Calculated properties

Calculations on interstitial F in Nb [Im-3m] (under 1 bar of F2, if no compound forms) with PBEsol on rescaled r2SCAN geometries (remark: not checked against measurements; beyond the dilute limit, so only a formal value) yield a log₁₀ c_eq (dissolved F atoms per host atom, T = 100 °C) of 19.3, a log₁₀ c_eq (dissolved F atoms per host atom, T = 400 °C) of 9.1 and a log₁₀ c_eq (dissolved F atoms per host atom, T = 800 °C) of 4.4.

Calculations on sphalerite-structure AlN:(Ca,Ge) with 16.7 at.% Ca and 16.7 at.% Ge relative to all cations (0 GPa, Al32Ca8Ge8N48 quasirandom supercell, single configuration) with r2SCAN+rVV10 yield an Al effective coordination number of 3.9, a mean bond length at Al sites of 1.900 angstrom, a Ge effective coordination number of 3.9, a mean bond length at Ge sites of 1.888 angstrom, a Ca effective coordination number of 4.0 and a mean bond length at Ca sites of 2.243 angstrom.

With r2SCAN-D4//ωB97X-D3(BJ), we obtain for the gas-phase protolysis MoI4 + H2O2 → Mo(OOH)I3 + HI (remark: the same calculation in ωB97M-V missed its lab check on activation energies) an activation enthalpy at 298 K relative to the separated reactants on the triplet surface of 15.8 kJ/mol.

With PBE0-D3(BJ)/SMD//B3LYP-D4 with 12 explicit outer waters, we obtain for the aqueous equilibrium [Ag(S2O3)(H2O)]⁻ + S2O3²⁻ ⇌ [Ag(S2O3)2]³⁻ + H2O (ligand, in any protonation state: thiosulfate) (remark: the same calculation in ωB97M-V/SMD missed its lab check; the method's mean absolute error on like measurements is 3.3 log units) a base-10 logarithm of the binding constant K at 25 °C of 10.6.

Calculations on an O atom (bonded to 4 Ga; to 3 Ga without the defect; 2.82 Å from the defect) at interstitial H (charge -1; as H on metal; nearest metals Ga at 1.6 Å, Zn at 2.0 Å, Ga at 3.1 Å, Zn at 3.1 Å and Zn at 3.2 Å) in amorphous gallium zinc oxide with an atomic Ga:Zn ratio of 5:1 with DFT (r2SCAN) (remark: such values missed their lab check; a learned potential made the glass; usually not the lowest form at this charge; includes a lasting rearrangement of the glass) yield a ¹⁷O quadrupole coupling constant (C_Q) of 2.32 MHz and an asymmetry parameter η of the electric field gradient tensor of 0.38.

With PBEsol ΔSCF on r2SCAN+rVV10 geometries, we obtain for a C atom (in C6H14NSi; bonded to 3 H and Si; one of 2 alike) of the adsorbed product of the step O-H* + SiMe3(NC4H8) → O-SiMe2(NC4H8)* + CH4 on α-cristobalite SiO2(101) with 4.9 single silanols per nm² (coverage 0.61 per nm²) (remark: not checked against measurements; the product may have lower forms) a core-level C 1s binding-energy shift (relative to C bonded to 3 H and Si in gaseous SiMe3(NC4H8)) of 0.31 eV.

Calculations on interstitial O in amorphous In-Ga-Zn oxide (In:Ga:Zn = 3:1:1) (at a site where it rests at charge 0 as a peroxide ion, with O bonded to Zn at 2.00 Å, In at 2.19 Å, In at 2.21 Å, and O bonded to In at 2.33 Å, In at 2.42 Å, Zn at 2.50 Å, In at 2.55 Å) with hybrid DFT (HSE06) (remark: a learned potential made the glass; not checked against measurements, and a related check on crystals missed; a single hole may be bound too weakly; one site in one model; includes a lasting rearrangement of the glass) yield a (-1/-2) double acceptor level below the conduction band of 0.85 eV and a (-1/-2) double acceptor level above the valence band of 1.26 eV.

With DFT (r2SCAN), we obtain for an O atom (bonded to 3 In and 1 Zn; 3.36 Å from the defect) at an O vacancy holding one H (charge -1; as H on metal; the missing O was bonded to 3 In; nearest metals In at 1.9 Å, In at 2.0 Å, In at 3.4 Å, In at 3.5 Å and Zn at 3.5 Å) in amorphous indium zinc oxide with an atomic In:Zn ratio of 5:1 (remark: not checked against measurements; a learned potential made the glass; it may ionize in a larger cell; metals trap two of the electrons, and in HSE06 such forms are almost never as stable as charge +1; without the cell's charged background, about 0.2 eV higher per unit of positive charge; with the core hole its sign may differ) an initial-state O 1s binding energy relative to the average for oxygen in the defect-free film of -0.15 eV and an O 1s binding energy shift without final-state effects, relative to the same atom in the absence of the defect of -0.13 eV.

With RPBE on r2SCAN+rVV10 geometries, we obtain for the TiN/o-Hf0.5Zr0.5O2/TiN stack in short circuit ((001)-oriented Pca2_1 film, N-terminated (111) electrodes) (8 cation planes thick, ordered alloy, rock-salt TiN strained to fit the film, abrupt single-domain model, polarization counted from cubic fluorite, with 1 O removed for each outermost cation at its top interface, polarized away from the top interface) (remark: the same calculation in HSE06 missed its lab check) a φ_Bn at the interface where P points from the electrode into the film of 2.06 eV, an electron injection barrier at the electrode to which the polarization points of 4.08 eV, a Schottky barrier for holes Φ_Bp (P away from the contact) of 2.18 eV and a Schottky barrier for holes Φ_Bp (P toward the contact) of 0.17 eV.

Calculations on Si-O bond cleavage in Si(OH)2-O of ring Si(OH)2O(SiH2O)4 by HF2⁻ in water (SiO2 cluster model) (associative pathway, 3 additional explicit waters, etchant concentration 1 mol/L) with r2SCAN-D4/SMD//B3LYP-D4 (remark: this method missed its lab check; the change with temperature is unreliable; rough, as its top isn't a saddle) yield a log10 k (Eyring, per bond, k in s⁻¹, 80 °C, 1 M etchant) of 6.2.

Calculations on the aqueous conversion of [Ru(C2H3O2)(OH)3(H2O)2] (octahedral, triplet, ligand bound by 1 carboxyl O) to [Ru(C2H3O2)(OH)3(H2O)2] (octahedral, singlet, ligand bound by 1 carboxyl O) (ligand, in any protonation state: acetate) with r2SCAN-D4/SMD//B3LYP-D4 with no outer waters (remark: not checked against measurements) yield a standard Gibbs free energy change at 25 °C of 21.5 kJ/mol.

Calculations on a free-standing 1.06 nm thick (01-12) film of Pt2Al3 [P-3m1] (15 atomic layers) with DFT (r2SCAN) (remark: not checked against measurements) yield an E − E_bulk per atom at 0 K of 0.315 eV per atom and an excess energy normalized by the nominal surface area at 0 K of 1.68 J/m².

With harmonic transition-state theory on rev-vdW-DF2, we obtain for the surface reaction NH3(ads) + F(ads) → NH2(ads) + HF(ads) on Rh(100) (remark: this method missed its lab check on barriers) a log₁₀(k_−1/s⁻¹), reverse step, per site with θ = 1 for each reacting adsorbate, T = 300 °C of 8.5.

With BEEF-vdW on rev-vdW-DF2 geometries, we obtain for an ordered monolayer of the carboxylic acid C7H6O2 (R-COOH → RCOO* + H*, R = phenyl, H* on a surface anion) on clean rutile SnO2(110) slab (molecules packed at 2.33 per nm², 1 to a cell) (remark: this kind of calculation missed its lab check; sensitive to the slab's thickness; such changes were mostly too negative) a coating-induced vacuum level shift without band bending of -2.42 eV.

Calculations on a single Cl adatom on the Mo(100) surface with DFT (PBEsol) (remark: not checked against measurements) yield an atomic adsorption energy with respect to the isolated atom (negative means binding) of -4.871 eV.

With r2SCAN on r2SCAN+rVV10 geometries, we obtain for intact adsorbed Cr(CO)6 on clean (010)-oriented NiSi surface (Pnma convention, b shorter than a and c) (surface concentration Γ = 0.89 nm⁻²) (remark: the thin slab distorts; the surface is metastable, as it has a lower form; at best metastable, as a reacted form is lower) a work function with the adsorbate present of 5.25 eV.

With r2SCAN+rVV10, we obtain for a single Br atom with free-standing graphene containing one Stone-Wales defect (in its as-landed position) (remark: within the noise) a 2nd highest harmonic wavenumber of the guest with the sheet frozen of 62 cm^-1 and a 3rd largest harmonic wavenumber from the guest-only partial Hessian (sheet fixed) of 59 cm^-1.

With PBEsol on r2SCAN+rVV10 geometries, we obtain for a shorted MIM capacitor with a wurtzite Al0.67Sc0.33N(0001) dielectric and Mo(110) electrodes (8 cation planes thick, ordered alloy with zigzag chains of the rarer cation, bcc Mo strained to fit the film, single domain, with 1/3 F added for each outermost cation at its top interface, polarized toward the top interface) (remark: not checked against measurements) a top-interface n-type SBH change from its stoichiometric value of -0.06 eV.

With ωB97X-D3(BJ), we obtain for the gas-phase protolysis TaH3Cp2 + CH3C(O)OH → TaH3(CH3C(O)O)Cp + CpH a length of the newly formed Ta–O bond in the first product of 2.15 angstrom, a MBO(Ta–O) for the new bond in the first product of 1.00, a Hirshfeld charge of Ta in the first product of 0.41 e, a H–C internuclear separation for the new bond in the second-listed product of 1.11 angstrom and a Mayer bond index for the H-C bond formed in the second product of 0.92.

Calculations on Si on C's site next to a vacancy of C in 4H-SiC [P63mc] (4H polytype, charge -1, C1 symmetry, local vibrational mode: the 2nd highest of 2, in a phonon gap) with HSE06 at r2SCAN's lattice (remark: its lab check passed, but had no case like this) yield a harm. freq. of 653 cm^-1.

With r2SCAN+rVV10, we obtain for Ir_Ge in cristobalite-like GeSe2 [I-42d, No. 122] a d_NN(Ir–Se) at q = +1 of 2.34 angstrom, an Ir dopant offset from the lattice site at q = +1 of 0.03 angstrom, a d_NN(Ir–Se) at q = 0 of 2.35 angstrom, an Ir dopant offset from the lattice site at q = 0 of 0.15 angstrom, a d_NN(Ir–Se) at q = -1 of 2.35 angstrom and an Ir dopant offset from the lattice site at q = -1 of 0.72 angstrom.

With hybrid DFT (HSE06), we obtain for the Al_Zr–H_i complex in m-ZrO2 (charge +1, spin 1/2, about C1 symmetry, nucleus: O with 1 Al at 1.96 Å and 3 Zr at 2.14 to 2.34 Å, 2.7 Å from the atom with the most spin) (remark: a lower, rearranged state exists) a smallest-magnitude principal value of the ¹⁷O hyperfine tensor of 0.82 MHz, an intermediate-magnitude principal value of the ¹⁷O hyperfine tensor of 0.93 MHz, a ¹⁷O HFC principal value A_ii (greatest in magnitude) of -13.2 MHz and a core-polarization contribution to the ¹⁷O isotropic hyperfine coupling constant of 3.65 MHz.

Calculations on an F atom (in F3Si; bonded to Si; one of 2 alike) of reacted SiF4 (split into F3Si (on Hf and O) and F (on Hf)) on pristine monoclinic HfO2(001) (surface concentration Γ = 0.95 nm⁻²) with r2SCAN on r2SCAN+rVV10 geometries (remark: the surface is metastable, as it has a lower form; other products may be lower) yield an initial-state Bader charge of F (no core hole) of -0.82 e, a Bader atomic charge q(F) in the core-hole final state, hole charge counted of 0.01 e, a ΔN_Bader of the adsorbate (core-hole state minus ground state, overestimates charge transfer) of 0.15 and a CLS_max − CLS_min for F 1s over like atoms (initial state) of 0.15 eV.

Calculations on interstitial-type O defect near the boundary of non-crystalline HfO2 on non-crystalline In3GaZn2O8 (in amorphous HfO2, 5.1 Å away from interface 1, relaxed coordination 2 × Hf + 1 × O in charge state 0 and 3 × Hf in charge state -2) with TASK (remark: one site in one model; the same calculation in HSE06 missed its lab check) yield a trap energy E_T − E_V for the 0/-2 transition, with respect to the a-In3GaZn2O8 valence band of 0.25 eV.

With r2SCAN-D4//rev-vdW-DF2, we obtain for solid La2(C4H14NSi2)6 (C4H14NSi2 has SMILES C[SiH](C)[N-][SiH](C)C) (molecular crystal, SG P-1, 2 f.u./primitive cell) (remark: the same calculation in rev-vdW-DF2 missed its lab check on differences between like compounds; melting and decomposition are ignored; this method overstates metal-organics' vapor pressures, on average over tenfold) a log10 vapour pressure (Pa) at 25 °C of -3.7, a log10 vapour pressure (Pa) at 100 °C of 1.7, a log10 vapour pressure (Pa) at 150 °C of 4.2 and a log10 vapour pressure (Pa) at 200 °C of 6.1.

Calculations on Mg/Zr co-substituted wurtzite Al0.75Sc0.25N with cation-site fractions of 8.33% Mg and 8.33% Zr (zero stress, one Al28Sc12Zr4Mg4N48 SQS supercell, best unconstrained minimum-energy path found for switching 48 f.u.) with DFT (LDA) (remark: not checked against measurements) yield a polarization reversal barrier of 11.7 meV per formula unit.

With binary-encounter-Bethe (BEB) theory on G0W0 levels//ωB97X-D3(BJ), we obtain for gaseous GaCpCl2 (name: dichloro(cyclopentadienyl)gallium) (remark: not checked against measurements) a total electron-impact ionization cross section at 10 eV of 0.174 Å², a total electron-impact ionization cross section at 12 eV of 0.915 Å², a total electron-impact ionization cross section at 15 eV of 3.45 Å², a total electron-impact ionization cross section at 20 eV of 8.23 Å², a total electron-impact ionization cross section at 30 eV of 14.8 Å² and a total electron-impact ionization cross section at 50 eV of 20.1 Å².

With DFT (r2SCAN), we obtain for a Zn atom (bonded to 4 O; 3.92 Å from the defect) at an O vacancy (charge 0; the missing O was bonded to 2 In and 1 Zn; nearest metals Zn at 1.6 Å, In at 1.7 Å, In at 1.8 Å, In at 3.3 Å and Zn at 3.6 Å) in amorphous indium zinc oxide with an atomic In:Zn ratio of 1:2 (remark: such values missed their lab check; a learned potential made the glass) a ⁶⁷Zn C_Q of 16.5 MHz and an asymmetry parameter η of the electric field gradient tensor of 0.66.

Calculations on perovskite SrZrO3 with 1 Sr vacancy and 1 O vacancy in 8 formula units (lowest arrangement found, stress-free, space group Pm, pseudocubic axes a ≤ b ≤ c) with DFT (PBEsol) (remark: not checked against measurements; the cell is polar, so this may be a frozen ferroelectric's response; includes local shifts around the defects) yield an ionic polarization calculated from formal charges of 7.1 μC/cm².

With transition-state theory on HSE06-D3(BJ)//r2SCAN+rVV10, we obtain for the reaction O-H* + SnI4 → O-SnI3* + HI (first ligand exchange) on hydroxylated In2O3 (bixbyite) (111), 3.4 bridging OH/nm^2 (slab model with a 1.78 nm² lateral cell) (remark: r2SCAN+rVV10 missed its lab check on barriers; a lower path may exist; the products lie above the transition state; the saddle may be that of another motion) a log10 of the surface reaction rate constant in s⁻¹, starting from the adsorbed state, at 100 °C of -7.0, a log10 of the surface reaction rate constant in s⁻¹, starting from the adsorbed state, at 200 °C of -2.5, a log10 of the surface reaction rate constant in s⁻¹, starting from the adsorbed state, at 300 °C of 0.3 and a log10 of the surface reaction rate constant in s⁻¹, starting from the adsorbed state, at 400 °C of 2.4.

With hybrid DFT (HSE06), we obtain for interstitial-type O defect near the boundary of non-crystalline Al2O3 on non-crystalline InGaZnO4 (6.0 Å from interface 2 on the amorphous InGaZnO4 side, 2 O neighbours at q = +2, 1 Ga, 3 In and 1 Zn neighbours at q = -2) (remark: one site in one model; a metastable level; the defect moves or rebonds away from this site; not converged with the cell's size; this method missed its lab check) a trap energy E_T − E_V for the +1/0 transition, with respect to the a-InGaZnO4 valence band of 1.05 eV, a trap depth below the conduction band of amorphous InGaZnO4, +1/0 transition of 1.58 eV, a trap energy E_T − E_V for the +1/0 transition, with respect to the a-Al2O3 valence band of 0.98 eV and a trap depth below the conduction band of amorphous Al2O3, +1/0 transition of 4.46 eV.

Calculations on a hydroxyl's O at interstitial H (charge +1) in amorphous gallium zinc oxide with an atomic Ga:Zn ratio of 1:2 with LAK with a full core hole on r2SCAN geometries (remark: such values missed their lab check; a learned potential made the glass; most sites include a lasting rearrangement of the glass) yield a mean O K-edge NEXAFS onset of the 3 sites having 2 Zn as bonded neighbours (threshold of 0.25 Mb, spectra broadened by 1 eV and calibrated to the experimental peak of ZnO) of 533.37 eV, a mean O K-edge NEXAFS onset of the 9 sites having 3 Zn as bonded neighbours (threshold of 0.25 Mb, spectra broadened by 1 eV and calibrated to the experimental peak of ZnO) of 533.71 eV, an O K-edge NEXAFS centroid position (528 to 548 eV, broadened by 1 eV, energy axis calibrated on the experimental ZnO peak, mean of 27 absorbing sites) of 539.45 eV, a centre of gravity of the oxygen K-edge X-ray absorption from 528 to 548 eV, with 1 eV broadening and the energy scale set by the measured ZnO peak, smallest of 27 site values of 538.59 eV, a highest O K-edge XAS centroid among 27 sites (528–548 eV window, 1 eV broadening, aligned to the experimental peak of ZnO) of 539.95 eV and a site-to-site variation (1σ) in the O K-edge XAS centroid energy across 27 sites of 0.31 eV.